First-principles data

* ZrTa2AlC4 [P1]: r²SCAN DOS within ~0.4 eV of EF 0.174 states/eV per atom